{"compound": "fcc Cu(111) junction with an H areal density of 12 × 10¹⁸ m⁻² between the two Cu leads", "system": "bottom-up layer sequence, 0° between close-packed rows, leads aligned with one another", "method": "r2SCAN", "remark": "an idealized interface", "net Bader charge per area of the H [e/nm²]": -3.4}